DFT results

Ti3Au4 [I4/mmm], (100) surface, 6.7 Å film / PBEsol / work function φ: 4.05 eV
Cs2PoI6 [Fm-3m], (111) surface, 20.3 Å film / LAK / CBM depth below vacuum: 3.93 eV
Lu2Ge2O7 (lutetium pyrogermanate) [C2/m, No. 12] / PBEsol / elastic Debye temperature θD: 386.5 K
BiO12Sc6 [R-3, No. 148] / HISS / average DOS within approximately ±0.4 eV of the Fermi level: 0.432 states/eV per atom
La4Pd2Ag5 [P2/m], (100) surface, 22.1 Å film / HISS / average DOS within approximately ±0.2 eV of the Fermi level: 0.576 states/eV per atom
CaPd4In2 [P42/mnm], (100) surface, 3.9 Å film / PBEsol (remark: doubtful) / average DOS within approximately ±0.2 eV of the Fermi level: 0.490 states/eV per atom
In2Te3 [R-3c], (0001) surface, 10.0 Å film / LDA (remark: doubtful: the gap is so narrow that the bands may be crossed or inverted) / calculated electronic band gap: 0.10 eV; vs measured: bulk In2Te3 (F-43m): band gap 1.04 eV (298 K, indirect)
Ge6MoV2 [C222, No. 21], (001) surface plane, 19.7 Å film / HSE12s / average DOS within approximately ±0.2 eV of the Fermi level: 0.197 states/eV per atom / near-EF spin polarization: -66.81 % / largest local magnetic moment (spin contribution): 2.486 μB
PtBi2Se [R-3m], (11-20) surface, 4.0 Å film / r2SCAN+SOC / average DOS within approximately ±0.2 eV of the Fermi level: 0.267 states/eV per atom
RhGaSb [F-43m], neutral Ga-on-Sb antisite, 24-atom cell, from the pure elements / r2SCAN / formation energy E_f: 0.16 eV
Ag2La2SiSn [P3m1, No. 156], (11-20) surface plane, 9.3 Å film / WC (remark: doubtful) / work function φ: 3.52 eV
ZnBr2 [P42/nmc], Ga substituting for Zn, 1 in 8 / HSE06+D3(BJ) (remark: doubtful: the run may have ended in a false, metastable or unconverged electronic or spin state) / calculated largest eigenvalue gap in the neighborhood of the Fermi level: 2.347 eV / calculated energy of the lowest unoccupied state relative to the highest occupied state: 0.000 eV / net spin magnetic moment per cell: 0.500 μB / largest local magnetic moment (spin contribution): 0.179 μB
CIn2Ni6 [Fm-3m, No. 225], (111) surface plane, 8.6 Å film / r2SCAN+rVV10 / E_surf: 1.73 J/m2
LaIrAuAl5 [Imm2] / PET-OMAD-S (machine-learned potential) / min. optical phonon freq. at Γ (imag. as negative): 50.94 cm⁻¹
Ga2O7Ti2 [P21/c, No. 14], (010) surface plane, 4.9 Å film / GAM (remark: doubtful: it includes the strain energy of another functional's geometry) / E_surf: 0.51 J/m2
Ca2Ga3InZn4 [P-4m2, No. 115] / HSE06 / average DOS within approximately ±0.4 eV of the Fermi level: 0.285 states/eV per atom
Pt4Ta [I4/m, No. 87] / HSE06 / heat of formation: -0.69 eV per atom
MgTaTi [P4/nmm, No. 129], (110) surface plane, 9.2 Å film / r2SCAN+SOC / work function φ: 4.17 eV
As4In5P [I4/mmm, No. 139], (100) surface plane, 6.0 Å film / WC / work function φ: 4.51 eV
B5Ga2P6Sb [R3m, No. 160], Sb_Ga^× (3-fold site), 42-atom cell, from the pure elements / PBEsol (remark: doubtful: the cell's symmetry or starting geometry may have kept it from a lower structure) / formation energy E_f: 2.91 eV
Ag2AlAsS4 [P1, No. 1], Ge_As, 1 in 4 / HSE06 (remark: doubtful) / calculated largest eigenvalue gap in the neighborhood of the Fermi level: 0.618 eV
lakargiite (calcium zirconate), As_O (4-fold site), 1 in 24 / DD-RSH-CAM (remark: doubtful) / calculated largest eigenvalue gap in the neighborhood of the Fermi level: 2.426 eV
CrCs2F6 [Fm-3m, No. 225], (110) surface plane, 9.4 Å film / HSE06 / calculated electronic band gap: 2.86 eV
Cs2NaTiBr6 [Fm-3m], (110) surface, 15.4 Å film / HSE06 / CBM depth below vacuum: 3.87 eV